First-principles data

Calculations on ε-NTi2(100) [P4_2/mnm] (7.4 Å film) with DFT (PBE) yield an electron work function of 3.29 eV.

Calculations on the (100) surface of TiCuAl4 [P4/nmm] (6.1 Å film) with DFT (PBE) yield an average nearest-neighbor distance of 2.532 Å, a geometric slab thickness excluding atomic radii of 5.179 Å and a minimum distance between any two atoms of 2.380 Å.

With DFT (r2SCAN), we obtain for orthorhombic Al4Cu(001) [Immm] (21.1 Å film) (remark: doubtful: it includes the strain energy of another functional's geometry) a surface energy of 0.94 J/m^2.

Calculations on a neutral Ga interstitial in GaAl4As4Sb [R3m] (40-atom cell) with DFT (PBEsol) yield a largest displacement magnitude among host-lattice atoms of 0.143 Å.

Calculations on a Ti atom occupying a Hf lattice site (Ti_Hf) in cubic HfW4Zr [F-43m] (1 in 4) with DFT (PBEsol) yield a density of states N(E) averaged over approximately EF ± 0.4 eV of 0.493 states/eV per atom.

Calculations on tetragonal BaCu4O4Sr [I-4m2] with PBEsol+U yield a volume per atom of 15.4 Å^3/atom.

Calculations on an Al atom occupying a Ge lattice site (Al_Ge) (site 1 of 7) in trigonal Ge7Pb [P3m1] (1 in 28) with DFT (PBEsol) yield a density of states N(E) averaged over approximately EF ± 0.4 eV of 0.124 states/eV per atom.

With DFT-LDA, we obtain for tetragonal InLiO(110) [P4/mmm] (8.3 Å film) an electron work function of 4.19 eV.

With r2SCAN+D3(BJ), we obtain for trigonal Pt4S2Se3Te3 [P3m1] a cell length a of 3.805 Å and a cell parameter along the c axis of 20.77 Å.

With DFT (PBEsol), we obtain for orthorhombic Co2Si2TaTi [Pmn2_1] a cell length a of 3.640 Å, a cell parameter along the b axis of 6.112 Å, a cell parameter along the c axis of 6.896 Å, a ρ of 8.720 g/cc, an average nearest-neighbor distance of 2.369 Å and a minimum distance between any two atoms of 2.255 Å.

Calculations on a sheet of WSeS [P-3m1] (5 layers) with PBE+D3(BJ) yield a cleaving energy of 0.60 J/m^2.

Calculations on a W atom occupying a Mo lattice site (W_Mo) in molybdenite (MoS2) [P6_3/mmc] (1 in 8) with PBE+D3(BJ) yield a cell length a of 3.149 Å, a cell parameter along the c axis of 12.08 Å, a mean dopant–neighbour distance over the 6 closest atoms of 2.401 Å and a relative change in volume per atom of 0.111 %.

With revPBE, we obtain for fluorite-type NiSi2(110) (15.2 Å film) (remark: doubtful: it includes the strain energy of another functional's geometry) a surface energy of 0.97 J/m^2.

Calculations on a Bi atom occupying a Ge lattice site (Bi_Ge) (site 5 of 6) in trigonal GeSi [P3m1] (1 in 18) with DFT (PBEsol) yield a substitution energy of 1.41 eV.

With DFT (r2SCAN), we obtain for a Si atom occupying an In lattice site (Si_In) (next to 4 Sb) in trigonal AlAsIn2Sb2 [P3m1] (25% Si) (remark: doubtful) a density of states N(E) averaged over approximately EF ± 0.4 eV of 0.163 states/eV per atom.

With DFT (PBE), we obtain for a N atom occupying an O lattice site (N_O) (site 2 of 2) in rhombohedral AlGaO3 [R32] (16.7% N) a M_tot per cell of 1 μB and a max. atomic spin moment ms of 0.558 μB.